Simulation summary

At the hybrid DFT (HSE06) level, an As dangling bond (backed by one Al, one Ga and one In) with added OH near the interface of Al2O3 on As-terminated In0.5Ga0.5As(001) (interface 2: In0.5Ga0.5As(001)/Al2O3, lower In0.5Ga0.5As face, As termination, 0.8 Å into In0.5Ga0.5As) (remark: one site in one model; the defect moves or rebonds away from this site; the site was built around H, so may be tight; a lower structure may be missing; the passivant doesn't stay bonded at the defect; not checked against measurements) shows a passivation reaction energy (negative if exothermic) exchanging atoms with O2 molecules and H2 molecules (Fermi level at mid-gap of In0.5Ga0.5As) of -2.68 eV and a passivation reaction energy (negative if exothermic) from H2O, releasing 1/2 H2 (Fermi level at mid-gap of In0.5Ga0.5As) of -0.06 eV. At the hybrid DFT (HSE06) level, an O dangling bond (backed by one Si) with added OH near the interface of SiO2 on Si(001) (4.0 Å into the amorphous SiO2 from interface 1) (remark: one site in one model; the site was built around H, so may be tight; a lower structure may be missing; not checked against measurements) shows a passivation reaction energy (negative if exothermic) exchanging atoms with O2 molecules and H2 molecules (Fermi level at mid-gap of Si) of -0.40 eV and a ΔE_pass (from H2O, 1/2 H2 released, EF at Si midgap, negative if exothermic) of 2.22 eV.